Computed values

| formula | symmetry | functional | result |
|---|---|---|---|
| BaMg2AgGa | No. 107 | DFT (r2SCAN) | resistivity times mean free path along worst axis 20.6 ×10⁻¹⁶ Ω m² |
| ScAg2Au8 | No. 12 | DFT (r2SCAN) | resistivity times mean free path along worst axis 19.0 ×10⁻¹⁶ Ω m² |
| Sr2Pd7ZnP3 | No. 119 | DFT (r2SCAN) | resistivity times mean free path along worst axis 185 ×10⁻¹⁶ Ω m² |
| La8Sn3Sb3 | C2 | r²SCAN+rVV10 | resistivity times mean free path along worst axis 37.5 ×10⁻¹⁶ Ω m²; spin polarisation of current 43 % |
| CaAg2IrF8 | No. 10 | DFT (r2SCAN) | resistivity times mean free path along worst axis 106 ×10⁻¹⁶ Ω m²; spin polarisation of current -100 % |
| Gd3Pt5 | No. 189 | DFT (r2SCAN) | resistivity times mean free path along worst axis 33.4 ×10⁻¹⁶ Ω m² |
| MgZnAl | No. 74 | DFT (r2SCAN) | resistivity times mean free path along worst axis 10.8 ×10⁻¹⁶ Ω m² |
| Rh2InSn | P4/mmm | DFT (r2SCAN) | resistivity times mean free path along worst axis 15.2 ×10⁻¹⁶ Ω m² |
| NiSiAsP2 | No. 8 | DFT (r2SCAN) | resistivity times mean free path along worst axis 22.6 ×10⁻¹⁶ Ω m² |
| Y3Ir6P5 | No. 59 | DFT (r2SCAN) | resistivity times mean free path along worst axis 139 ×10⁻¹⁶ Ω m² |
| ZnAl5 | No. 8 | DFT (r2SCAN) | resistivity times mean free path along worst axis 6.48 ×10⁻¹⁶ Ω m² |
| SrScPt2In | No. 119 | DFT (r2SCAN) | resistivity times mean free path along worst axis 17.3 ×10⁻¹⁶ Ω m² |
| La2NiSn2 | No. 12 | DFT (r2SCAN) | resistivity times mean free path along worst axis 61.3 ×10⁻¹⁶ Ω m² |
| ScMg2HfPd4 | No. 166 | DFT (r2SCAN) | resistivity times mean free path along worst axis 9.26 ×10⁻¹⁶ Ω m² |
| La3NiAu | No. 12 | DFT (r2SCAN) | resistivity times mean free path along worst axis 38.9 ×10⁻¹⁶ Ω m²; spin polarisation of current -13 % |
| hcp Fe | - | DFT (r2SCAN) | resistivity times mean free path along worst axis 7.02 ×10⁻¹⁶ Ω m²; spin polarisation of current 47 % |
| YTi2Si2 | No. 139 | DFT (r2SCAN) | resistivity times mean free path along worst axis 34.9 ×10⁻¹⁶ Ω m² |
| NbPdAl | I4mm | DFT (r2SCAN) | resistivity times mean free path along worst axis 28.2 ×10⁻¹⁶ Ω m² |
| Ta2CSe2 | No. 166 | r²SCAN+rVV10 | resistivity times mean free path along worst axis 254 ×10⁻¹⁶ Ω m² |
| Cu3Au2Ga2 | No. 12 | DFT (r2SCAN) | resistivity times mean free path along worst axis 11.7 ×10⁻¹⁶ Ω m² |
| Mg2Ni3Al9 | C2/c | DFT (r2SCAN) | resistivity times mean free path along worst axis 38.6 ×10⁻¹⁶ Ω m² |
| Nb6V2W | No. 2 | DFT (r2SCAN) | resistivity times mean free path along worst axis 13.8 ×10⁻¹⁶ Ω m² |
| TaNbPt2 | No. 65 | DFT (r2SCAN) | resistivity times mean free path along worst axis 9.57 ×10⁻¹⁶ Ω m² |
| KRhP | P4/nmm | r²SCAN+rVV10 | resistivity times mean free path along worst axis 297 ×10⁻¹⁶ Ω m² |